Computed values

| Compound | Space group | System | Theory | Net magnetic moment [μB per atom] |
|---|---|---|---|---|
| V₂Mo₂STe₇ | P3m1 | uniaxial strain ε = +0.5% along [0001] | HSE06+D3(BJ) | 0.2 |